Simulation summary

| compound | symmetry | system | method | remark | result | measured |
|---|---|---|---|---|---|---|
| Rh₅Al₃ | No. 65 | - | r²SCAN+SOC | - | density of states within about 0.2 eV of the Fermi energy 0.547 states/eV per atom | - |
| Rb₂KNbO₄ | No. 121 | - | DFT-PBEsol | - | wavenumber of the lowest-lying optical phonon at the Brillouin zone centre (negative if imaginary) 61.84 1/cm; orientationally averaged electronic relative permittivity ε_r,∞ 2.626; static refractive index n(0) averaged over directions 1.621; birefringence n_∥ − n_⊥ relative to the optic axis 0.028 | - |
| Ag₂HfCl₆ | No. 148 | - | AM05 | - | volume per atom 25.8 Å³ per atom | - |
| Ba₆InGaO₁₀ | No. 121 | biaxial ε_∥ = +1.5%, (001) plane | DFT-r2SCAN | - | calculated E_gap 0.00 eV | - |
| CaLaPdCu | No. 216 | - | MACE-MPA-0 (machine-learned potential) | - | wavenumber of the lowest-lying optical phonon at the Brillouin zone centre (negative if imaginary) 46.64 1/cm | - |
| Cu₂GaAlSeS₃ | No. 1 | - | DFT-PBEsol | - | volume per atom 18.9 Å³ per atom | - |
| In4PAsSb2 | P3m1 | - | PET-OMat-S (machine-learned potential) | - | volume per atom 32.3 Å³ per atom | - |
| Li4CuNCl2 | Immm | - | DFT-PBEsol | - | shear sound speed (polycrystalline) 3.096 km s⁻¹; Θ_D (elastic) 412.7 K | - |
| Pd₅Zn | No. 189 | - | DFT-HSE06 | - | density of states within about 0.2 eV of the Fermi energy 0.865 states/eV per atom | - |
| ScMo₅ | No. 12 | biaxial ε_∥ = +1.5%, (001) plane | DFT (LDA) | - | density of states within about 0.2 eV of the Fermi energy 0.697 states/eV per atom | - |
| CuAgCdGeS₂Te₂ | No. 1 | - | r²SCAN+D3(BJ) | doubtful: it includes the strain energy of another functional's geometry | E_f -0.33 eV per atom | - |
| Ca₂BiSb₂ | No. 71 | biaxial ε_∥ = +1.2%, (100) plane | DFT-r2SCAN | - | wavenumber of the lowest-lying optical phonon at the Brillouin zone centre (negative if imaginary) 57.59 1/cm | - |
| La₂In₂TeSe₃ | No. 6 | - | DFT-HSE06 | - | volume per atom 27.5 Å³ per atom | - |
| BaSrTa₄O₁₂ | No. 10 | - | HISS | doubtful: the cell and its end members may not have kept one structure | energy of mixing ΔE_mix (reference states: BaTa₂O₆ and SrTa₂O₆, both in space group Pbam) 4.174 meV atom⁻¹ | - |
| Au₂ZnSiS₄ | No. 31 | - | PET-MAD-S 1.6 (machine-learned potential) | - | volume per atom 21.0 Å³ per atom | - |
| MgHfPtZn | No. 216 | biaxial ε_∥ = -1.5%, (001) plane | MACE-MPA-0 (machine-learned potential) | - | E_strained − E_unstrained 3.422 meV atom⁻¹; avg. in-plane stress (+ = tension) -2.086 GPa | - |
| TiPt₂ | No. 63 | - | MACE-MPA-0 (machine-learned potential) | - | VRH shear modulus G 63.17 GPa; isotropic Young's modulus in the Voigt–Reuss–Hill (VRH) scheme 171.2 GPa; polycrystalline Poisson's ratio ν (Hill average) 0.355; v_L (polycrystal) 4.252 km s⁻¹; shear sound speed (polycrystalline) 2.015 km s⁻¹; Θ_D (elastic) 270.2 K | - |
| AgRh₄Ti₅ | No. 123 | - | PET-OMat-S (machine-learned potential) | without LO-TO splitting | highest optical phonon frequency at Γ 279 1/cm | - |
| HfPdAgCd | F-43m | - | r²SCAN+rVV10 | - | density of states within about 0.2 eV of the Fermi energy 0.602 states/eV per atom; mean Fermi velocity ⟨v_F⟩ 4.928 10⁵ m/s | - |
| CaLiSn | No. 139 | - | DFT-HSE06 | - | density of states within about 0.2 eV of the Fermi energy 0.365 states/eV per atom; VRH shear modulus G 21.44 GPa; isotropic Young's modulus in the Voigt–Reuss–Hill (VRH) scheme 53.03 GPa; elastic modulus C11 69.32 GPa; elastic modulus C12 14.25 GPa; elastic modulus C13 15.30 GPa | - |
| GeHgS₂ | No. 164 | - | PET-OMAD-S (machine-learned potential) | - | elastic modulus C44 3.43 GPa; polycrystalline Poisson's ratio ν (Hill average) 0.314 | - |
| ordered Mg₀.₅Zn₀.₅O | No. 141 | biaxial ε_∥ = -0.75%, (001) plane | DFT-HSE06 | - | calculated E_gap 3.67 eV | Mg0.5Zn0.5O (alloy): band gap = 4.5 eV (film, metastable solid solution) |
| Ir | R-3m | - | DFT-HSE06 | without LO-TO splitting | highest optical phonon frequency at Γ 197 1/cm | - |
| Sr4SnTe5 | R-3m | - | DFT (LDA) | - | E_f -1.54 eV per atom | - |